rigid-ion Morse (force field) predicts that monoclinic Sn3GeO8 (C2/m, monoclinic) has a V/N of 11.3 Å³ per atom.
AM05 predicts that a sheet of Bi2Sb2S3Te2Se has a hole effective mass (harmonic mean over directions) of 0.317 m0.
DFT (PBEsol) predicts that HfZrNi2Al2 (Amm2) (-2% biaxial strain in the (001) plane) has a density of states within about 0.4 eV of the Fermi energy of 0.510 states/eV per atom, an E(ε) − E(0) of 10.89 meV per atom and an avg. in-plane stress (+ = tension) of -5.808 GPa.
PBE+U predicts that orthorhombic NiInCa2O5 (Ima2, orthorhombic) has a calculated band gap on the k-point mesh, which may exceed the true gap (0 if below 0.1 eV) of 0.00 eV.
PBE+D3 predicts that NaCl-type InTe (remark: without LO-TO splitting) has a top zone-centre optical mode of 78 cm^-1.
DFT (LDA) gives Ni2InSb (P21) (at 12 GPa) a calculated bandgap energy of 0.00 eV.
DFT (r2SCAN) predicts that monoclinic Hf3CN2 (C2/m, monoclinic) (-1% isotropic strain within the (001) plane) has a cell length a of 16.55 angstrom, a cell parameter along the b axis of 3.187 angstrom, a length of lattice vector c of 5.602 angstrom, a calculated density of 13.71 g/cm3, a nearest-neighbor distance averaged over all atoms of 2.243 angstrom and a shortest Hf nearest-neighbour distance of 2.229 angstrom.
DFT (PBE) predicts that CuBiF4 (Cmmm) (at 8 GPa) (remark: doubtful) has a density of states within about 0.2 eV of the Fermi energy of 0.296 states/eV per atom.
DFT (LDA) predicts that monoclinic TiZrHf2N4 (C2/m, monoclinic) has a density of states within about 0.2 eV of the Fermi energy of 0.362 states/eV per atom.
DFT (PBEsol) predicts that Sc3Al2N5 (Immm) has a V/N of 10.1 Å³ per atom.
CHGNet 0.3.0 (machine-learned potential) predicts that NbWSi4 (C2/m) (-2% biaxial strain in the (001) plane) has a V/N of 14.2 Å³ per atom.
DFT (PBEsol) predicts that tetragonal ZnMnTe2 (P-4m2, tetragonal) has a cell length a of 4.281 angstrom, a length of lattice vector c of 6.190 angstrom, a calculated density of 5.497 g/cm3 and a nearest-neighbor distance averaged over all atoms of 2.636 angstrom.